Computed values

[DFT (PBE)] K2PtSe2 in Immm: calculated electronic band gap = 0.8 eV